When Ag1 Ca2 Cu3 P4 [#115] is calculated with DFT (PBEsol), the bulk modulus is 100 GPa.